Calculated properties

DFT (r2SCAN) run on LaNiAl2 [Cmcm] finished: bulk modulus B = 82 GPa
DFT (r2SCAN) run on InO2Tl [R-3m] finished: E_form = -1.3 eV/atom
DFT (PBE) run on MnGa3O6 [P-1] finished: volume = 11 Å³/atom
optB86b-vdW run on BiPd4Te7 [P3m1] finished: crystal density = 8.46 g/cm³, E_hull (compound itself excluded from the hull) = 2 meV per atom, electronic DOS g(E_F) = 0.34 per eV per atom
r²SCAN+U run on FeCrF6 [Imma] finished: largest atom-resolved magnetic moment = 4.09 μB, magnetization = 0.00 T, FM stabilisation energy against the most favourable competing order = -31.5 meV per magnetic atom
DFT (r2SCAN) run on CsF6NaZr [F-43m] finished: E_form = -3.6 eV/atom
r²SCAN+rVV10 run on O6PbV2 [C2/m] finished: volume = 14 Å³/atom
DFT (PBE) run on PdRuZr2 [Fm-3m] finished: bulk modulus B = 159 GPa